First-principles data

* amorphous indium-gallium oxide (2:1 In:Ga), In atom (bonded to 6 O; 2.48 Å from the defect) at an O vacancy (charge +2; the missing O was bonded to 2 In and 1 Ga; nearest metals Ga at 2.0 Å, In at 2.3 Å, In at 2.5 Å, Ga at 2.7 Å and In at 3.0 Å): LAK on r2SCAN geometries (remark: such values missed their lab check, which had only other elements; a learned potential made the glass) quadrupole coupling C_Q of ¹¹⁵In -231 MHz
* perovskite SrTiO₃/SrZrO₃ (001) superlattice, 1 and 3 cation planes in turn, stress-free, space group Pc, pseudocubic axes a ≤ b: r2SCAN+rVV10 (remark: this method missed its lab check; the cell is polar, so this may be a frozen ferroelectric's response; omits the quantum motion that keeps real SrTiO3 non-polar) soft-mode frequency along a 96 cm-1, soft-mode frequency along b 96 cm-1, soft-mode frequency along c 96 cm-1, soft-mode share of the ionic permittivity along a 0.09, soft-mode share of the ionic permittivity along b 0.09, soft-mode share of the ionic permittivity along c 0.12
* unfunctionalized RuAl(110), ordered monolayer of the phosphonic acid C6H6F9O3P (R-PO(OH)2 → RPO3H* + ½ H2, R = 1H,1H,2H,2H-perfluorohexyl), 2.66 molecules per nm², 1 per cell: optB88-vdW on rev-vdW-DF2 geometries (remark: not checked against measurements; r2SCAN+rVV10's magnetism here may be an artefact; noisy by about 0.05 eV) work function of the uncoated surface 4.91 eV
* SiH₂Cl₂ oxidative addition at Rh(Me-amd)(CO) forming RhH(Me-amd)(SiHCl₂)(CO) in the gas phase, Me-amd: N,N'-dimethylacetamidinate: ωB97X-D3(BJ) Si-H distance (broken bond, in the product) 2.00 Å, Si-H Mayer bond order (broken bond, in the product) 0.26, Rh-Si distance (new bond in the product) 2.22 Å, Rh-Si Mayer bond order (new bond in the product) 1.04, Rh-H distance (new bond in the product) 1.58 Å, Rh-H Mayer bond order (new bond in the product) 0.70
* adsorbed Ir(CO) on IrAl(110) (mixed Al/Ir termination, Al(CH₃) precoverage 6.8 nm⁻²), 1.02 nm² cell: rev-vdW-DF2 (remark: this method missed its lab check on clean surfaces) formation energy (against Ir(s), CH4(g), H2O(g) and H2(g)) -0.25 eV, change in adsorption energy from the clean surface (positive if weaker) -2.35 eV
* polar Pca2₁ phase of Hf₀.₅Zr₀.₅O₂ with 12.5 cat.% Y and F on 6.25% of anion sites, stress-free, one quasi-random Hf14Zr14Y4O60F4 cell, uniform polarization reversal with oxygen crossing the cation planes, through Pbcm: r²SCAN (remark: not checked against measurements) switching barrier 151.6 meV per formula unit, energy of the reversed state relative to the start, with the dopants left in place 6.2 meV per formula unit, spontaneous polarization (half the charge switched along c) 65.1 μC/cm²
* amorphous indium-zinc oxide (5:1 In:Zn), H atom (neighbours In at 1.79 Å (which has 4 O), In at 2.24 Å (4 O); nearest O at 2.54 and 2.77 Å) at an O vacancy holding one H (charge +1; as H on metal; the missing O was bonded to 4 In; nearest metals In at 2.0 Å, In at 2.4 Å, In at 2.4 Å, In at 2.9 Å and In at 3.4 Å): HSE06 on r2SCAN geometries (remark: such values missed their lab check, which had only other elements; a learned potential made the glass) quadrupole coupling C_Q of ²H 0.064 MHz, field-gradient asymmetry η 0.02
* dried amorphous SiO2, with strained, exposed Si and 1.4 free OH per nm², C atom (bonded to 3 H and C; 1.8 Å above the adsorbate-free surface's top heavy atom) of intact adsorbed Hf(MeCp)2Me(OMe), coverage 0.69 per nm²: HSE06 ΔSCF on r2SCAN+rVV10 geometries (remark: not checked against measurements; one small patch, and a learned potential made the glass; the surface is metastable, as it has a lower form) core-level C 1s binding-energy shift (relative to C bonded to 3 H and C in gaseous Hf(MeCp)2Me(OMe), 1.50 Å from its heavy neighbour) -0.06 eV